Simulation summary

According to DFT (LDA), InAu₅PdSb (Amm2) (remark: doubtful: it includes the strain energy of another functional's geometry) has an energy of mixing from Pd6InSb and Au6InSb in the P-6m2 structure of -13.22 meV/atom.